## monoclinic PuPO4 (space group P21/c)
r2SCAN+U results
2p orbital population per O atom (occupied states): 4.9
O 2p-band center vs. VBM (occupied states): -4.87 eV

## SrCo5P3 (space group Cmcm)
r2SCAN meta-GGA results
3d orbital population per Co atom (occupied states): 8.0
occupied Co 3d band center relative to the Fermi level: -2.21 eV
3p orbital population per P atom (occupied states): 3.9
occupied P 3p band center relative to the Fermi level: -5.05 eV